a-InGaZnO4 (cooling rate 3 K/ps), O atom (neighbours In at 2.06 Å (which has 6 O), In at 2.07 Å (5 O), In at 2.09 Å (5 O)), no defects, quench #2, broadening = 1 eV, energy calibrated to expt. ZnO peak
functional: LAK with a full core hole on r²SCAN geometries
remark: such values missed their lab check; a learned potential made the glass
photon energy of the 5th of 5 absorption maxima at the oxygen K edge: 546.8 eV

a-InGaZnO (In:Ga:Zn = 2:1:1), O atom (neighbours Zn at 2.00 Å (which has 3 O), In at 2.06 Å (5 O), In at 2.11 Å (5 O); 2.92 Å from the defect) at an O vacancy (charge 0; the missing O was bonded to 3 In and 1 Zn; nearest metals Zn at 1.8 Å, In at 1.9 Å, In at 2.1 Å, In at 2.2 Å and In at 3.6 Å), 1 eV broadening, energies calibrated against the measured ZnO peak
functional: r²SCAN with a full core hole
remark: such values missed their lab check; a learned potential made the glass; includes a lasting rearrangement of the glass
photon energy of the 5th of 5 absorption maxima at the oxygen K edge: 545.3 eV